DFT results

Formula; Space group; Method; Compression modulus [GPa]
Mg3GaP; Pm-3m; PET-MAD-S 1.6 (machine-learned potential); 45
B2NP; R3m; PET-MAD-S 1.6 (machine-learned potential); 227